Simulation summary

According to optB88-vdW, triclinic HfMoZrSnSe8 [P-1] has a density of states within about 0.4 eV of the Fermi level of 0.455 states/eV per atom.